Simulation summary

1. Cu₂PtY₃Mg₃ [P6̄2m]: SevenNet-l3i5 (machine-learned potential) C44 29.24 GPa, Poisson's ratio from the Hill-averaged bulk and shear moduli 0.383, speed of sound (longitudinal, polycrystalline) 3.985 km/s, aggregate shear-wave velocity V_S 1.737 km/s, elastic-constant Debye temperature T_D 209.9 K
2. Hg₅Cd₂S₄Se₃ [R3m]: Stillinger-Weber (force field) C44 22.89 GPa, Poisson's ratio from the Hill-averaged bulk and shear moduli 0.315, speed of sound (longitudinal, polycrystalline) 3.620 km/s, aggregate shear-wave velocity V_S 1.881 km/s, elastic-constant Debye temperature T_D 210.9 K
3. SnWS4 [P-4m2]: PET-OMat-S (machine-learned potential) C44 32.09 GPa, Poisson's ratio from the Hill-averaged bulk and shear moduli 0.271, speed of sound (longitudinal, polycrystalline) 4.116 km/s, aggregate shear-wave velocity V_S 2.308 km/s, elastic-constant Debye temperature T_D 275.7 K
4. Rh₈Mo [I4/mmm]: GFN1-xTB (tight binding) C44 97.23 GPa, Poisson's ratio from the Hill-averaged bulk and shear moduli 0.296, speed of sound (longitudinal, polycrystalline) 4.976 km/s, aggregate shear-wave velocity V_S 2.679 km/s, elastic-constant Debye temperature T_D 362.4 K
5. GaAg₃Te₄ [I4̄2m]: PET-OMat-S (machine-learned potential) C44 6.08 GPa, Poisson's ratio from the Hill-averaged bulk and shear moduli 0.444
6. Pt₇Fe₂Mn₅ [P4/mmm]: GGA-PBEsol (remark: not the ground state) C44 99.34 GPa, maximum site-projected spin moment 3.859 μB
7. ordered Ga₀.₅Al₀.₅As₀.₅Sb₀.₅ [P3m1], lattice fixed to that of GaAlPSb: r2SCAN meta-GGA C44 30.16 GPa, Poisson's ratio from the Hill-averaged bulk and shear moduli 0.291, speed of sound (longitudinal, polycrystalline) 5.065 km/s, aggregate shear-wave velocity V_S 2.752 km/s, elastic-constant Debye temperature T_D 313.7 K
8. FePt2Ni [I4/mmm]: EAM (force field) C44 88.66 GPa, Poisson's ratio from the Hill-averaged bulk and shear moduli 0.384, speed of sound (longitudinal, polycrystalline) 4.134 km/s, aggregate shear-wave velocity V_S 1.794 km/s, elastic-constant Debye temperature T_D 258.4 K
9. Al₆YEu₂Ge₆ [P3̄1m]: PET-OMat-S (machine-learned potential) C44 40.26 GPa, Poisson's ratio from the Hill-averaged bulk and shear moduli 0.273, speed of sound (longitudinal, polycrystalline) 4.671 km/s, aggregate shear-wave velocity V_S 2.610 km/s, elastic-constant Debye temperature T_D 309.1 K
10. MnZnF₆ [P312]: GGA-PBEsol C44 43.56 GPa, maximum site-projected spin moment 2.695 μB, MAE (positive for easy axis) -0.009 meV/atom, magnetocrystalline anisotropy constant K (K > 0 for an easy axis) -0.122 MJ/m³, Poisson's ratio from the Hill-averaged bulk and shear moduli 0.288, speed of sound (longitudinal, polycrystalline) 5.183 km/s
11. Ga₂CuRu₄Mn [P4/mmm]: PET-OMat-S (machine-learned potential) C44 140.3 GPa, Poisson's ratio from the Hill-averaged bulk and shear moduli 0.312, speed of sound (longitudinal, polycrystalline) 5.675 km/s, aggregate shear-wave velocity V_S 2.969 km/s, elastic-constant Debye temperature T_D 415.8 K
12. Ni₃Co₃IrMo [P4̄m2]: r2SCAN meta-GGA (remark: doubtful) C44 142.9 GPa, Poisson's ratio from the Hill-averaged bulk and shear moduli 0.323, speed of sound (longitudinal, polycrystalline) 5.509 km/s, aggregate shear-wave velocity V_S 2.818 km/s, elastic-constant Debye temperature T_D 413.5 K
13. AlPt₂Ti [P4/mmm]: GGA-PBEsol (remark: doubtful: differences from other cells or methods may come from unequal k-meshes, smearings or other settings) C44 116.2 GPa
14. CuPdHf [I4mm]: PET-OMat-S (machine-learned potential) C44 59.88 GPa, Poisson's ratio from the Hill-averaged bulk and shear moduli 0.329, speed of sound (longitudinal, polycrystalline) 4.331 km/s, aggregate shear-wave velocity V_S 2.187 km/s, elastic-constant Debye temperature T_D 288.9 K
15. WAs [P4/nmm], lattice fixed to that of WSi: r2SCAN meta-GGA (remark: doubtful: differences from other cells or methods may come from unequal k-meshes, smearings or other settings) C44 138.4 GPa
16. Au₅Sr [P6/mmm]: PET-OMat-S (machine-learned potential) C44 18.92 GPa, Poisson's ratio from the Hill-averaged bulk and shear moduli 0.398, speed of sound (longitudinal, polycrystalline) 2.877 km/s, aggregate shear-wave velocity V_S 1.184 km/s, elastic-constant Debye temperature T_D 142.6 K
17. Ge2MgSSe2 [P-3m1]: PET-MAD-S 1.6 (machine-learned potential) C44 48.11 GPa, Poisson's ratio from the Hill-averaged bulk and shear moduli 0.247, speed of sound (longitudinal, polycrystalline) 4.938 km/s, aggregate shear-wave velocity V_S 2.864 km/s, elastic-constant Debye temperature T_D 341.8 K
18. CoCs₅SeO₂ [P4/mmm]: r2SCAN meta-GGA C44 6.76 GPa, maximum site-projected spin moment 1.873 μB, Poisson's ratio from the Hill-averaged bulk and shear moduli 0.324, speed of sound (longitudinal, polycrystalline) 2.755 km/s, aggregate shear-wave velocity V_S 1.404 km/s, elastic-constant Debye temperature T_D 141.2 K
19. Ni₉In₂Co [P4/mmm]: MACE-MPA-0 (machine-learned potential) C44 102.7 GPa, Poisson's ratio from the Hill-averaged bulk and shear moduli 0.301, speed of sound (longitudinal, polycrystalline) 5.433 km/s, aggregate shear-wave velocity V_S 2.899 km/s, elastic-constant Debye temperature T_D 417.3 K
20. Cu₄AuSr [P6̄m2]: PET-OMat-S (machine-learned potential) C44 35.59 GPa, Poisson's ratio from the Hill-averaged bulk and shear moduli 0.336, speed of sound (longitudinal, polycrystalline) 3.804 km/s, aggregate shear-wave velocity V_S 1.892 km/s, elastic-constant Debye temperature T_D 244.2 K
21. RuVHf₂ [P4/mmm]: MACE-MPA-0 (machine-learned potential) (remark: not the ground state) C44 52.74 GPa, Poisson's ratio from the Hill-averaged bulk and shear moduli 0.306, speed of sound (longitudinal, polycrystalline) 4.379 km/s, aggregate shear-wave velocity V_S 2.316 km/s, elastic-constant Debye temperature T_D 296.3 K
22. AlW₂ZrC₂ [P6₃/mmc]: PET-OMat-S (machine-learned potential) C44 151.0 GPa, Poisson's ratio from the Hill-averaged bulk and shear moduli 0.275, speed of sound (longitudinal, polycrystalline) 5.877 km/s, aggregate shear-wave velocity V_S 3.272 km/s, elastic-constant Debye temperature T_D 459.1 K
23. ScTe4 [P4/mcc]: r2SCAN meta-GGA C44 11.10 GPa, Poisson's ratio from the Hill-averaged bulk and shear moduli 0.212, speed of sound (longitudinal, polycrystalline) 2.943 km/s, aggregate shear-wave velocity V_S 1.780 km/s, elastic-constant Debye temperature T_D 184.1 K
24. ZnCoRhTi [F4̄3m]: GGA-PBEsol C44 107.4 GPa, Poisson's ratio from the Hill-averaged bulk and shear moduli 0.313, speed of sound (longitudinal, polycrystalline) 6.039 km/s, aggregate shear-wave velocity V_S 3.150 km/s, elastic-constant Debye temperature T_D 449.4 K
25. CsKTeSe [P3m1]: PET-OMat-S (machine-learned potential) C44 6.61 GPa, Poisson's ratio from the Hill-averaged bulk and shear moduli 0.284, speed of sound (longitudinal, polycrystalline) 2.374 km/s, aggregate shear-wave velocity V_S 1.304 km/s, elastic-constant Debye temperature T_D 120.8 K
26. InScSe₂ [R3̄m]: GGA-PBEsol C44 30.74 GPa, Poisson's ratio from the Hill-averaged bulk and shear moduli 0.249, speed of sound (longitudinal, polycrystalline) 3.930 km/s, aggregate shear-wave velocity V_S 2.271 km/s, elastic-constant Debye temperature T_D 259.4 K
27. Tl₂Te [P3̄m1]: PET-OMAD-S (machine-learned potential) C44 24.00 GPa, Poisson's ratio from the Hill-averaged bulk and shear moduli 0.246, speed of sound (longitudinal, polycrystalline) 2.143 km/s, aggregate shear-wave velocity V_S 1.243 km/s, elastic-constant Debye temperature T_D 127.4 K
28. InFe₂Si [P4/mmm], lattice fixed to that of Fe₂AlSi: MACE-MPA-0 (machine-learned potential) C44 189.3 GPa, Poisson's ratio from the Hill-averaged bulk and shear moduli 0.320, speed of sound (longitudinal, polycrystalline) 7.625 km/s, aggregate shear-wave velocity V_S 3.921 km/s, elastic-constant Debye temperature T_D 590.5 K
29. ordered Cd₀.₆Hg₀.₄S₀.₂Se₀.₈ [R3m]: MACE-MPA-0 (machine-learned potential) C44 11.12 GPa, Poisson's ratio from the Hill-averaged bulk and shear moduli 0.357, speed of sound (longitudinal, polycrystalline) 3.067 km/s, aggregate shear-wave velocity V_S 1.448 km/s, elastic-constant Debye temperature T_D 156.5 K
30. ZrPbSc₂O₆ [R3]: SevenNet-l3i5+D3(BJ) (machine-learned potential) C44 50.93 GPa, Poisson's ratio from the Hill-averaged bulk and shear moduli 0.322, speed of sound (longitudinal, polycrystalline) 5.888 km/s, aggregate shear-wave velocity V_S 3.019 km/s, elastic-constant Debye temperature T_D 426.1 K
31. HfTi3N2 [P4mm]: PET-OMat-S (machine-learned potential) C44 116.8 GPa, Poisson's ratio from the Hill-averaged bulk and shear moduli 0.239, speed of sound (longitudinal, polycrystalline) 6.563 km/s, aggregate shear-wave velocity V_S 3.842 km/s, elastic-constant Debye temperature T_D 536.8 K
32. BeHg₃STe₃ [R3m]: MACE-MPA-0 (machine-learned potential) C44 13.69 GPa, Poisson's ratio from the Hill-averaged bulk and shear moduli 0.332, speed of sound (longitudinal, polycrystalline) 2.969 km/s, aggregate shear-wave velocity V_S 1.490 km/s, elastic-constant Debye temperature T_D 158.6 K